Calculated properties

RPBE+D3 predicts that a nanosheet of ordered In0.25Ga0.75Se (Cm) (2 layers) has a calculated smallest direct gap of 1.419 eV.

PET-MAD-S 1.6 (machine-learned potential) gives ordered AlSb0.5As0.5 (P-4m2) an average volume per atom of 26.1 A^3/atom.

PBE+rVV10L gives a (111) thin film of AlZr3 (about 8 Å thick, with Cd for the outermost Al) a vacuum work function of 4.14 eV.

r²SCAN+D3(BJ) predicts that ordered WS0.5Se1.5 (C2/m) has a hole effective mass m_h* harmonically averaged over directions of 0.798 m_e.

MACE-MPA-0 (machine-learned potential) gives NbTaAsP (Pmm2) a bulk modulus B of 199 GPa.

DFT-PBE predicts that zinc-blende AlAs(110) (F-43m) (22.3 Å film) has a mean nearest-neighbour (NN) spacing of 2.472 Å, a height difference between the highest and lowest nuclei in the film of 20.73 Å and a minimum interatomic distance of 2.445 Å.

HSE06+D3(BJ) gives Mg4TeSe3 (P-43m) a calculated largest spacing between adjacent energy levels near the Fermi level of 3.071 eV and a calculated energy gap between occupied and unoccupied states of 3.071 eV.

DFT-PBE predicts that AlInPt (I-4m2) (under +3.6% of biaxial strain in the (001) plane) has a DOS near E_F (about ±0.4 eV) of 0.391 states/eV per atom.

rev-vdW-DF2 gives a nanosheet of 2H-MoTe2 (4 layers) a mean nearest-neighbour (NN) spacing of 2.729 Å, a thickness excluding van der Waals radii of 24.90 Å and an avg. interlayer spacing of 7.095 Å.

DFT-r2SCAN predicts that WTa (P2/m) has a DOS near E_F (about ±0.4 eV) of 0.731 states/eV per atom.

PW91 predicts that Al4NiRhRu2 (Cmmm) has a calculated E_g of 0.00 eV.

PBE0@PBE predicts that β-Si3N4(0001) (P63/m) (7.3 Å film) has an ionization potential of 7.06 eV.